compound; system; method; remark; result
missing O atom with S added, near the boundary of amorphous ZrO₂ on amorphous Al₂O₃; 0.1 angstroms inside the Al₂O₃ (amorphous) from interface 1; HISS; "one site in one model; a metastable level in HSE06; the passivant doesn't stay bonded at the defect; the defect moves or rebonds away from this site; includes a wider rearrangement of the stack; an unsure charge correction; the same calculation in HSE06 missed its lab check"; thermodynamic charge-state transition energy (+6/+5) measured from the valence band top of amorphous ZrO₂ 3.65 eV
O interstitial near the amorphous ZrO₂/amorphous SiO₂ interface; d = 0.8 Å from interface 1 into a-ZrO₂, bonding: 2 O (q = +2), 3 Zr (q = -2); HSE06 hybrid DFT; "one site in one model; the defect moves or rebonds away from this site; not converged with the cell's size; its depth differs with its charge; this method missed its lab check"; "thermodynamic charge-state transition energy (+2/0) measured from the valence band top of amorphous ZrO₂ 1.33 eV; energy from the +2/0 transition level up to the amorphous ZrO₂ CBM 3.73 eV; thermodynamic charge-state transition energy (+2/0) measured from the valence band top of amorphous SiO₂ 2.03 eV; energy from the +2/0 transition level up to the amorphous SiO₂ CBM 5.44 eV; thermodynamic charge-state transition energy (0/-2) measured from the valence band top of amorphous ZrO₂ 1.71 eV; energy from the 0/-2 transition level up to the amorphous ZrO₂ CBM 3.35 eV"